MgZnSi2O6 (R3), Ga substituting for Si (site 2 of 2), 25% Ga | PBE (remark: doubtful) | calculated max. energy gap near EF 3.733 eV
(100)-oriented Ga2Sc2Mg surface (No. 127), t_film = 10.9 Å | PBEsol | calculated energy gap 0.0 eV